First-principles data

r²SCAN+rVV10 with HSE06 band edges gives a film of Im3̄m W(111) on F4̄3m ZnS(111)A, fit 2 (remark: this method failed a lab check: a barrier's change between two metals on one substrate) an electron barrier height of 0.903 eV and a hole barrier height of 2.50 eV.